Simulation summary

Task: estimate the the study of adsorption in BEEF-vdW (on RPBE's structures) result for PdNi2Ta(112) surface (I4/mmm, #139) (slab: large).
Answer: BEEF-vdW ensemble uncertainty in the C adsorption energy 0.30 eV, BEEF-vdW ensemble uncertainty in the O adsorption energy 0.17 eV and σ_BEEF-vdW(ΔE_ads(C) − ΔE_ads(O)) 0.40 eV

Q: What does the study of adsorption in BEEF-vdW (on RPBE's structures) give for Pt3Ta(010) surface (Pmmn, #59) (slab: large)?
A: The BEEF-vdW ensemble uncertainty in the C adsorption energy is 0.29 eV, the BEEF-vdW ensemble uncertainty in the O adsorption energy is 0.19 eV and the σ_BEEF-vdW(ΔE_ads(C) − ΔE_ads(O)) is 0.43 eV.